| crystal | space group | system | theory | remark | result |
|---|---|---|---|---|---|
| tetragonal SmBi<sub>2</sub>O<sub>4</sub>Br | P4/mmm | - | PBEsol | - | density of states within about 0.4 eV of the Fermi level 0.693 states/eV per atom; spin polarisation near the Fermi level 99.38 %; largest spin moment on one atom 4.971 μB |
| orthorhombic Sr-Ag-Ga-Sn compound Sr<sub>2</sub>Ag<sub>4</sub>GaSn<sub>3</sub> | C222 | Ba incorporated on the Sr sublattice (Ba<sub>Sr</sub>), 1-in-6 replacement | PBEsol | - | density of states within about 0.4 eV of the Fermi level 0.454 states/eV per atom |
| Zr2IrCo3 | R-3m | Cu substituting for Ir, 1 in 4 | TASK | - | density of states within about 0.4 eV of the Fermi level 0.855 states/eV per atom; spin polarisation near the Fermi level -24.09 %; net spin moment of the cell 15.63 μB; largest spin moment on one atom 1.754 μB |
| trigonal W<sub>2</sub>MoAl<sub>3</sub>N<sub>6</sub> (tungsten molybdenum aluminum nitride) | P3m1 | - | r2SCAN | doubtful | density of states within about 0.4 eV of the Fermi level 0.280 states/eV per atom |